Simulation summary

compound; symmetry; functional; result
InCa₂RbCl₆; P2₁/m; the Bethe-Salpeter equation (on r2SCAN's bands); "lowest singlet exciton binding energy from the Bethe–Salpeter equation 0.999 eV; singlet-triplet splitting of the lowest excitons 1348.7 meV"
lithium ditellurite; P2₁/c; r2SCAN+rVV10; formation energy from the elements -1.58 eV per atom